DFT results

r²SCAN predicts that the nitrogen vacancy with added oxygen near the interface between Si3N4 and (001) silicon (0.3 Å into the amorphous Si3N4 from interface 1) (remark: one site in one model; one charge is only metastable; the glass itself may hold the carrier; the defect moves or rebonds away from this site; includes a wider rearrangement of the stack; its depth differs with its charge; the same calculation in HSE06 missed its lab check) has an energy of the +1/0 charge transition level above the valence-band maximum of silicon of 1.36 eV.
r²SCAN predicts that a missing Si atom near the interface of SiO2 with Si(001) (model 3) (2.0 Å into the Si from interface 2, at a site bonded to 4 Si) (remark: one site in one model; one charge is only metastable; a nearby site is lower; a lower state of another sort isn't counted; the same calculation in HSE06 missed its lab check) has an energy of the +2/+1 charge transition level above the valence-band maximum of silicon of -0.74 eV.